DFT results

crystal; symmetry; case; method; remark; volume [Å³/atom]
ordered Cd0.875Hg0.125Se; P3m1, no. 156; -; PBEsol; -; 28
LiCaZrAu; F-43m, no. 216; -; PET-OMAD-S+D3(BJ) (machine-learned potential); -; 19
LaCu3; R-3m, no. 166; -; GAM; -; 20
Cs2TaOCl5; I4mm; -; SevenNet-l3i5 (machine-learned potential); -; 32
NaAlPH; P63mc, no. 186; -; r²SCAN; -; 17
YLaPdCu; F-43m, no. 216; -; MS1; -; 23
H3OI; R3m; -; LDA; doubtful: it relaxed to a cell whose proportions differ from the given one's by over 8%; 15
ordered Ge0.625Si0.375; R3m, no. 160; +1.2% [11-20] uniaxial strain; PET-OMAD-S (machine-learned potential); -; 22